DFT results

| formula | symmetry | theory | result |
|---|---|---|---|
| NbFe4P2 | P4_2/mnm, #136 | r2SCAN meta-GGA | resistivity times mean free path along worst axis 23.1 ×10⁻¹⁶ Ω m²; spin polarisation of current 1 % |
| Mn2Co5GeB2 | P4/mbm, #127 | r2SCAN meta-GGA | energy of formation -0.26 eV per atom |
| KLi2TiCl6 | P-1, #2 | r2SCAN+U+rVV10 | mean spins with what they induce (Ti) 1 μB |
| NiSnSe4 | C2/m, #12 | r2SCAN+rVV10 | mean Bader basin volume (Ni) 10.8 Å³; mean Bader basin volume (Sn) 16.4 Å³; mean Bader basin volume (Se) 26.2 Å³ |